Calculated properties

We ran r²SCAN+rVV10 on Ba10As4O3 (No. 139) and found that its ε2 at 0.5 eV excluding the intraband (Drude) term is 23, its ε2 at 0.75 eV excluding the intraband (Drude) term is 8.9, its ε2 at 1 eV excluding the intraband (Drude) term is 2.6, its ε2 at 1.25 eV excluding the intraband (Drude) term is 0.91, its ε2 at 1.5 eV excluding the intraband (Drude) term is 0.67 and its ε2 at 2 eV excluding the intraband (Drude) term is 1.6.
We ran r2SCAN on LaPtAgAl2 (No. 129) and found that its ε2 at 0.5 eV excluding the intraband (Drude) term is 74, its ε2 at 0.75 eV excluding the intraband (Drude) term is 51, its ε2 at 1 eV excluding the intraband (Drude) term is 29, its ε2 at 1.25 eV excluding the intraband (Drude) term is 23, its ε2 at 1.5 eV excluding the intraband (Drude) term is 22 and its ε2 at 2 eV excluding the intraband (Drude) term is 13.